AuAg₃In₈(111) surface (Pm3̄m), 3.8 Å slab by SevenNet-0 (machine-learned potential) → surface energy 0.40 J/m2
YSc₅AlN₇ (Cm), neutral N vacancy (site 1 of 7), 28-atom cell, μi = μi(pure element) by SevenNet-0 (machine-learned potential) → formation energy 3.77 eV
CaMg₆Y (P4/mmm), neutral Y antisite on the Ca site, 32-atom supercell by r2SCAN-L → density of states within about 0.4 eV of the Fermi level 0.775 states/eV per atom
RhPd₇ (Fm3̄m), neutral interstitial B atom, 32-atom supercell by GGA-PBEsol → density of states within about 0.4 eV of the Fermi level 1.546 states/eV per atom
Mg₂CdZn₂Se₅(112̄0) surface (R3m), 8.2 Å slab by HISS → calculated band gap 3.32 eV
Au₂Cu₃Al₂(001) surface (C2/m), 18.9 Å slab by r2SCAN meta-GGA → surface energy 1.23 J/m2
CrFeSi (F4̄3m), Bi on the Si site, on 1 of 16 sublattice sites by r2SCAN meta-GGA → lattice constant a 5.351 Å, mean distance from the doped site to its 4 nearest neighbours 2.479 Å, change in volume per atom 2.280 %
In₆PAs₅ (R3), neutral As antisite on the P site, 48-atom cell, μi = μi(pure element) by GGA-PBEsol → formation energy 0.01 eV
Cs2ScAgF6 (Fm-3m) by r2SCAN meta-GGA → volume 18.1 Å³/atom
MgZnSe₂(110) surface (I4̄2d), 6.2 Å slab by GGA-PBEsol → surface energy 0.48 J/m2
BeZnSe₂(010) surface (Pmc2₁), 13.2 Å slab by GGA-PBEsol → ionization potential 5.65 eV
NbSeI(001) surface (F4̄3m), 10.7 Å slab by HSE06 hybrid DFT (remark: doubtful: it includes the strain energy of another functional's geometry) → surface energy -0.04 J/m2
ZrSeTe (P6₃mc), two-dimensional crystal, 3-layer-thick film by r2SCAN+D3(BJ) → electron affinity 4.96 eV
Hf₂Ta₂AlC₃ (P6₃/mmc) by GGA-PBEsol → bulk modulus 218 GPa
Zr₂Ta₃C₅ (I4/mmm), neutral Ta vacancy (site 1 of 2), 50-atom supercell by r2SCAN meta-GGA → density of states within about 0.4 eV of the Fermi level 0.227 states/eV per atom
Mg₃CdSn₂O₈ (C2/m), neutral Mg vacancy (4-fold site), 28-atom cell, μi = μi(pure element) by MACE-MPA-0 (machine-learned potential) → formation energy 7.53 eV
Co₂PtNiAl₄ (R3̄m), neutral Co antisite on the Ni site, 32-atom supercell by r2SCAN meta-GGA → mean outward shift of the defect site's first shell of neighbours -0.028 Å, largest shift of a host atom 0.029 Å
KBa₂BiO₅(100) surface (Immm), 8.6 Å slab by r2SCAN meta-GGA → ionization potential 4.18 eV
Y₁₂In₃Al (P4/mmm), Sn on the In site (site 2 of 2), on 1 of 6 sublattice sites by r2SCAN meta-GGA → substitution energy -0.47 eV
MgPb₆S₇(001) surface (C2/m), 9.1 Å slab by MS0 → ionization potential 4.72 eV
HfGeN₂O (Cm) by HSE06 hybrid DFT → calculated widest gap near the Fermi level 3.563 eV, calculated gap between filled and empty levels 3.563 eV
Mg₃MnO₄(100) surface (I4/mmm), 8.5 Å slab by BEEF-vdW (remark: not the ground state) → calculated band gap 0.16 eV
CaNi2P4 (Fddd) by GGA-PBEsol → density of states within about 0.4 eV of the Fermi level 0.385 states/eV per atom, shear modulus (Hill average) 43.31 GPa, Young's modulus (Hill average) 115.8 GPa, Poisson's ratio (Hill average) 0.336, longitudinal speed of sound in a polycrystal 6.469 km/s, transverse speed of sound in a polycrystal 3.213 km/s
ferroelectric LiNbO3 (R3c) by GGA-PBEsol → shear modulus (Hill average) 67.10 GPa, Young's modulus (Hill average) 168.8 GPa, elastic constant C11 202.2 GPa, elastic constant C12 61.04 GPa, elastic constant C13 71.59 GPa, elastic constant C33 237.3 GPa [observed: shear modulus 68 GPa, Young's modulus 170 GPa, C11 202 GPa (single crystal, 298 K), C12 55 GPa (single crystal, 298 K), C13 75.2 GPa (single crystal, constant electric field), C33 242 GPa (single crystal, 298 K)]
Ag₆Cu (I4/mmm) by r2SCAN+D3(BJ) → density of states within about 0.4 eV of the Fermi level 0.257 states/eV per atom
PbHg₃Se₄ (I4̄2m) by GGA-PBEsol → bulk modulus 46 GPa
Sc₃Ag₃InSe₈ (R3̄m), neutral Sc interstitial, 30-atom supercell by r2SCAN meta-GGA → largest shift of a host atom 0.130 Å
SrScAgTe2Se (Cmc21) by GGA-PBEsol → electron effective mass 0.69 m_e
CaSb₂F₁₂ (C2) by rVV10 → formation energy -2.67 eV/atom
Al2B3As3Sb2 (Imm2) by PET-MAD-S 1.6 (machine-learned potential) → bulk modulus 86 GPa
Co₃NiAu₂Cu₂N₂ (Fmmm) by GGA-PBEsol → volume 11.0 Å³/atom
BaUTe4 (C2/m), (100) surface, 6.1 Å film by PBEsol+SOC → surface energy 0.43 J/m2